First-principles data

a (0001)-oriented Li₄MgSi₂ surface (#166) was studied in r²SCAN+rVV10, where its surface energy equals 0.17 J/m². a (10-12)-oriented Ca₃C₃Se surface (#187) was studied in r2SCAN meta-GGA (remark: may be polar), where its surface energy equals 0.91 J/m². a (0 0 1)-oriented Hf₆Cd₄Tl₂N₃ surface (#12) was studied in r2SCAN meta-GGA, where its surface energy equals 0.62 J/m². Within r2SCAN meta-GGA, a (11-21)-oriented Co₅Ge surface (#164) is found to have a surface energy of 2.17 J/m². The (100) surface of Na2ZnF4 (Fd-3m) was studied in r2SCAN meta-GGA (remark: may be polar), where its surface energy equals 1.41 J/m². The (31-3) surface of GaAl3N4 (Cm) was studied in r2SCAN meta-GGA, where its surface energy equals 2.37 J/m². a (1 1 0)-oriented RhTa₇Nb₇TcO₄₀ surface (#8) was studied in r2SCAN meta-GGA (remark: may be polar), where its surface energy equals 0.78 J/m². a (0 0 1)-oriented KSc₃O₅ surface (#62) was studied in r²SCAN+rVV10, where its surface energy equals 0.91 J/m². Within r²SCAN+rVV10, a (0 1 0)-oriented SrY₂Al₂Ge₂Te₃ surface (#8) (remark: perhaps lowered by a distortion) is found to have a surface energy of 0.73 J/m². Within r2SCAN meta-GGA, a (0 0 1)-oriented Sc₅MgCu₄ surface (#83) is found to have a surface energy of 1.41 J/m². Within r2SCAN meta-GGA, a (1 1 2)-oriented BeAl₂SiN₄ surface (#82) is found to have a surface energy of 2.99 J/m². Within r2SCAN meta-GGA, a (1 0 -1)-oriented PbCu₁₆Cd₈Si₇Te₈S₂₄ surface (#8) (remark: may be polar) is found to have a surface energy of 0.42 J/m². Within r2SCAN meta-GGA, a (1 1 3)-oriented NbGaSi surface (#43) is found to have a surface energy of 1.88 J/m². Within r2SCAN meta-GGA, a (1 0 0)-oriented MgBe₇Si₈P₁₆ surface (#81) is found to have a surface energy of 1.11 J/m². a (0 0 1)-oriented Cs₂Li₂CuGaS₄ surface (#72) was studied in r2SCAN meta-GGA, where its surface energy equals 0.30 J/m². Within r2SCAN meta-GGA, a (2 0 1)-oriented Mg₁₅BeO₁₆ surface (#131) (remark: perhaps lowered by a distortion) is found to have a surface energy of 0.01 J/m². The (011) surface of Co2SiP (P21/m) (no spin) was studied in r2SCAN meta-GGA, where its surface energy equals 1.95 J/m². a (10-11)-oriented Mo₂GeC surface (#194) was studied in r2SCAN meta-GGA, where its surface energy equals 1.61 J/m². The (10-11) surface of BaCuP (P63/mmc) was studied in r²SCAN+rVV10, where its surface energy equals 0.86 J/m². Within r2SCAN meta-GGA, a (1 1 0)-oriented Bi₂MoO₆ surface (#41) is found to have a surface energy of 0.57 J/m². Within r2SCAN meta-GGA, the (0001) surface of GaSbO3 (R-3) is found to have a surface energy of 0.03 J/m². Within r2SCAN meta-GGA, the (321) surface of Ba4Ga8Ge15 (I-42m) (remark: perhaps lowered by a distortion) is found to have a surface energy of 0.98 J/m². Within r2SCAN meta-GGA, a (0 1 0)-oriented MgAl₆GeP₈ surface (#31) is found to have a surface energy of 0.76 J/m². a (0001)-oriented HfAl₈C₇ surface (#160) was studied in r2SCAN meta-GGA, where its surface energy equals 1.27 J/m². Within r²SCAN+rVV10, a (0 1 0)-oriented Na₂ZrSnS₄ surface (#13) is found to have a surface energy of 0.43 J/m². a (0 0 1)-oriented scheelite strontium tungstate surface (#88) was studied in r²SCAN+rVV10, where its surface energy equals 0.69 J/m². Within r2SCAN meta-GGA, a (21-31)-oriented Ni₃GaSb surface (#187) (spin-restricted) is found to have a surface energy of 1.65 J/m². Within r2SCAN meta-GGA, the (103) surface of MgBeS2 (I-42d) is found to have a surface energy of 0.75 J/m². Within DFT (PBEsol), a (21-30)-oriented LaPd₂Ga₃ surface (#191) is found to have a surface energy of 1.28 J/m². a (0 0 1)-oriented KBaCuTeO₆ surface (#44) was studied in r²SCAN+rVV10 (remark: perhaps lowered by a distortion), where its surface energy equals 0.61 J/m². Within r2SCAN meta-GGA, a (1 0 2)-oriented lanthanum oxytelluride surface (#139) is found to have a surface energy of 0.77 J/m². Within r2SCAN meta-GGA, a (0 0 1)-oriented Ag₄GaTa₃O₁₂ surface (#11) is found to have a surface energy of 0.83 J/m².